Q: What does PET-MAD-S 1.6 (machine-learned potential) give for Pb4TeSSe2 (P4mm)?
A: The volume is 30.7 Å³ per atom.

Q: What does DFT-PBEsol give for As substituting for O in Si2N2O (Cmc21) (1 in 6)?
A: The net spin moment of the cell is 1 μB and the largest spin moment on one atom is 0.366 μB.